DFT results

With r²SCAN, we obtain for an O atom (bonded to 2 In and 1 Ga; 3.32 Å from the defect) at an O vacancy holding one H (charge -1; as H on metal; the missing O was bonded to 2 In and 1 Ga; nearest metals Ga at 2.0 Å, In at 2.6 Å, In at 2.9 Å, Ga at 2.9 Å and Zn at 3.3 Å) in amorphous InGaZnO4 of low density (5.53 g/cm³) (remark: not checked against measurements; a learned potential made the glass; metals trap two of the electrons, and in HSE06 such forms are almost never as stable as charge +1; without the cell's charged background, about 0.2 eV higher per unit of positive charge; with the core hole its sign may differ) an initial-state O 1s binding-energy shift (relative to its element's mean in the defect-free film) of -0.10 eV and an initial-state O 1s binding-energy shift (relative to the same atom without the defect) of 0.42 eV.